First-principles data

- CsCl-type GdAl [Pm-3m]: r2SCAN meta-GGA density 6.37 g/cm³, energy above competing phases 71 meV/atom, cohesive energy 4.21 eV/atom, states at Fermi level 0.20 per eV per atom [experimental value: density 5.937 g/cm³ (cubic, X-ray density)]
- In2TeSe2 [R-3m]: r2SCAN meta-GGA density 6.05 g/cm³, energy above competing phases 79 meV/atom, cohesive energy 2.96 eV/atom, states at Fermi level 0.16 per eV per atom
- orthorhombic SrPdCu [Pnma, orthorhombic]: r2SCAN meta-GGA density 6.74 g/cm³, energy above competing phases 66 meV/atom, cohesive energy 3.60 eV/atom, states at Fermi level 0.35 per eV per atom
- orthorhombic Dy2SbSe [Pmmn, orthorhombic]: r2SCAN+rVV10 density 8.32 g/cm³, energy above competing phases 9 meV/atom, states at Fermi level 0.31 per eV per atom
- tetragonal CaAgBi2 [I4/mmm, tetragonal]: r2SCAN meta-GGA density 8.56 g/cm³, energy above competing phases 69 meV/atom, cohesive energy 2.80 eV/atom, states at Fermi level 0.46 per eV per atom
- YRhGa [Pnma]: r2SCAN meta-GGA density 7.69 g/cm³, energy above competing phases -44 meV/atom, cohesive energy 5.08 eV/atom, states at Fermi level 0.57 per eV per atom
- rhombohedral Y6UO12 [R-3, rhombohedral]: r2SCAN+rVV10 density 6.03 g/cm³, energy above competing phases -19 meV/atom, cohesive energy 7.37 eV/atom
- rhombohedral Cd4ZnO5 [R3m, rhombohedral]: r2SCAN meta-GGA density 6.44 g/cm³, energy above competing phases 110 meV/atom, cohesive energy 3.22 eV/atom